Computed values

compound, space group, measured, method, remark, result
SrO2H2, Aea2, SrO2H2 (Pnma): formation enthalpy -959 kJ/mol (298 K), DFT-r2SCAN, -, ΔE_f -1.87 eV per atom
SnGeC, Cmmm, -, DFT-r2SCAN, -, atomic volume 22.9 Å³ per atom
AlMnSi, I4mm, -, DFT-r2SCAN, the magnetic order is undecided, maximum magnetic moment on an individual atom 1.14 μB; net magnetization 0.00 T; absolute DOS spin polarization at E_F 0.00 %; FM stabilisation energy against the most favourable competing order -3 meV per magnetic atom
ZnGeP2, P-4m2, -, DFT-r2SCAN, -, first-step mass loss due to Zn release 32.7 %